First-principles data

[PBEsol on r2SCAN geometries] iridium monosilicide (#62), niobium impurity atoms dissolved, rich limits set by the pure elements or spontaneous vacancies, ignoring other compounds (remark: the same calculation in r2SCAN missed its lab check; this route is in doubt): Q (V_Ir mechanism, equilibrium, Ir-rich, from the most stable site) = 5.18 eV, equilibrium activation energy for diffusion by the Ir vacancy mechanism, relative to its most stable site (Si-rich limit) = 3.15 eV